Calculated properties

Task: estimate the rev-vdW-DF2 result for MoO<sub>2</sub>Cl<sub>2</sub> on Si-terminated Mo<sub>3</sub>Si(110) with 8.9 preadsorbed Si atoms per nm² (cell cross-section 1.35 nm^2) (remark: an adsorbed state may be short-lived).
Answer: smallest bond length between Mo of the adsorbate and Si of the surface 2.51 Å, smallest bond length between O of the adsorbate and Si of the surface 1.66 Å, r<sub>max</sub>(Mo–Cl), adsorbate-internal bonds 2.33 Å and r<sub>max</sub>(Mo–O), adsorbate-internal bonds 2.32 Å